Tl₂FeSbO₆ [P1, triclinic] / r²SCAN+U / volume 12.9 Å³/atom
PbZr(PO₄)₂ [C2/m, monoclinic] / DFT (r2SCAN) / electrons per atom (filled shells, Pb 6s) 2.0 / band centre from the valence band top (filled shells, Pb 6s) -4.92 eV / electrons per atom (filled shells, Pb 6p) 0.7 / band centre from the valence band top (filled shells, Pb 6p) -3.22 eV / electrons per atom (filled shells, Zr 4d) 1.7 / band centre from the valence band top (filled shells, Zr 4d) -4.10 eV
K₂TlInBr₆ [R3, rhombohedral] / r²SCAN+rVV10 / distance to the next valence band 0.70 eV
BaAu₂(SO₄)₄ [C2/m, monoclinic] / DFT (r2SCAN) / bulk modulus 18 GPa
Gd(NO₃)₃ [P2₁/c, monoclinic] / r²SCAN+rVV10 / elastic constant (C44) 6.8 GPa / elastic constant (C55) 10.9 GPa / elastic constant (C66) 13.8 GPa / elastic constant (C15) -4.0 GPa / elastic constant (C25) -3.9 GPa / elastic constant (C35) -5.3 GPa
HfZr₂P [Cmcm, orthorhombic] / DFT (r2SCAN) / absorption of a small sphere in water (400 to 700 nm) 13 μm²/μm³ / absorption of a small sphere in water (700 to 1350 nm) 3.9 μm²/μm³
CsCrGeTe₃ [P2₁/m, monoclinic] / r²SCAN+rVV10 / formation energy -0.60 eV/atom
C14H13BrO4 [P-1] / r²SCAN+rVV10 / electrons per atom (filled shells, C 2p) 2.7 / band centre from the valence band top (filled shells, C 2p) -5.10 eV / electrons per atom (filled shells, H 1s) 0.7 / band centre from the valence band top (filled shells, H 1s) -5.83 eV / electrons per atom (filled shells, O 2p) 4.4 / band centre from the valence band top (filled shells, O 2p) -4.27 eV
NpAmO₃ [Pnma, orthorhombic] / r²SCAN+U / magnetic moment 2.00 μB/atom
MnAu₄ [I4/m, tetragonal] / DFT (r2SCAN) / log moment slope with log volume 0.25 / hydrostatic bulk modulus 141 GPa
YMnAl2 [Cmcm] / DFT (r2SCAN) / shear modulus 57.8 GPa / Young's modulus 139 GPa / Poisson ratio 0.21 / density 4.24 g/cm³ / hydrostatic bulk modulus 78.6 GPa / universal anisotropy index 0.62
Ti₂CuAs₃ [P4̄m2, tetragonal] / DFT (r2SCAN) / volume 16.1 Å³/atom
Rb₃CaPb₂F₉ [P3̄m1, trigonal] / r²SCAN shifted to the HSE06 gap + SOC / refractive index at long wavelengths 1.59 / electronic permittivity 2.53 / refractive index at 589 nm 1.62 / birefringence at long wavelengths 0.003 / birefringence at 589 nm 0.004 / Abbe number 29
FeCo₅Ga₂ [I4/mmm, tetragonal] / DFT (r2SCAN) / log moment slope with log volume 0.65 / hydrostatic bulk modulus 177 GPa
Li2YScAg2In2 [P-4m2] / DFT (r2SCAN) / mean Bader basin volume (Li) 3.7 Å³ / mean Bader basin volume (Y) 17.3 Å³ / mean Bader basin volume (Sc) 13.6 Å³ / mean Bader basin volume (Ag) 27.5 Å³ / mean Bader basin volume (In) 30.6 Å³
K4La3YS8 [R-3m] / r²SCAN + SOC / valence spin splitting 0.00 meV / valence spin splitting coefficient α 0.00 eV Å / conduction spin splitting 0.00 meV / conduction spin splitting coefficient α 0.00 eV Å
TiNi₄Zn₅ [P4/mmm, tetragonal] / DFT (r2SCAN) / formation energy -0.24 eV/atom
BiMg2FeO6 [R3] / r²SCAN+U / field gradient Vzz (Bi) 7.59 ×10²¹ V/m² / field gradient's asymmetry (Bi) 0.01 / quadrupole coupling size (Bi) 77.4 MHz / highest NQR line (Bi) 12.9 MHz / field gradient Vzz (Fe) 2.08 ×10²¹ V/m² / field gradient's asymmetry (Fe) 0.04
KAlSn₂F₈ [P1̄, triclinic] / r²SCAN shifted to the HSE06 gap / onset of direct absorption at 1 per μm 5.23 eV / computed onset above band gap 0.22 eV / onset of direct absorption at 10 per μm 5.53 eV / direct absorption at 589 nm 0.00 per μm / efficiency of an ideal solar cell 0.5 μm thick by direct absorption 0.0 %
MgFe₂SbO₆ [P1, triclinic] / r²SCAN+U / field gradient Vzz (Mg) 0.67 ×10²¹ V/m² / field gradient's asymmetry (Mg) 0.24 / quadrupole coupling size (Mg) 3.23 MHz / highest NQR line (Mg) 0.958 MHz / field gradient Vzz (Sb) -1.89 ×10²¹ V/m² / field gradient's asymmetry (Sb) 0.29
TiNiPt6 [P4/mmm] / DFT (r2SCAN) / computed band gap 0.00 eV
Sc4NiIrCu2 [R-3m] / DFT (r2SCAN) (remark: metallic, and in good metals electrons carry most of the heat) / bulk over shear modulus 2.39 / longitudinal sound speed 5.11 km/s / transverse sound speed 2.65 km/s / mean sound speed 2.96 km/s / Debye temperature 346 K / minimum lattice thermal conductivity 0.89 W/(m K)
Mn₂Co₂IrPtGa₂ [P4̄m2, tetragonal] / DFT (r2SCAN) / permittivity at 633 nm (ε1) 11 / permittivity at 633 nm (ε2) 14
Rb₄Cd₃SnBr₁₂ [Im3̄m, cubic] / r²SCAN+rVV10 / formation energy -1.38 eV/atom
calcium magnesium tungstate [C2/m, monoclinic] / DFT (r2SCAN) / cohesive energy with spin-orbit coupling 6.04 eV/atom
RbKRhF₆ [P3m1, trigonal] / DFT (r2SCAN) / distance to the next valence band of its spin 0.00 eV
Rh₆PdPt [P4/mmm, tetragonal] / DFT (r2SCAN) / formation energy 0.04 eV/atom
Y3ScZn2 [P4/mmm] / DFT (r2SCAN) / magnetic moment 0.38 μB/atom
C₁₄H₁₂Cl₂CuN₄S₂ [P2₁, monoclinic] / r²SCAN+rVV10 / computed least direct gap 1.14 eV
ScZrAl [I4mm, tetragonal] / DFT (r2SCAN) / quadrupole coupling size (Zr) 12.2 MHz / highest NQR line (Zr) 3.65 MHz / field gradient Vzz (Al) -1.83 ×10²¹ V/m² / field gradient's asymmetry (Al) 0.00 / quadrupole coupling size (Al) 6.48 MHz / highest NQR line (Al) 1.94 MHz
Ta₂NbTe₆ [C2/m, monoclinic] / r²SCAN+rVV10 / absorption of a small sphere in water (400 to 700 nm) 13 μm²/μm³ / absorption of a small sphere in water (700 to 1350 nm) 7.0 μm²/μm³
WTe2 [P-6m2] / r²SCAN+rVV10 / computed least direct gap with spin-orbit coupling 0.80 eV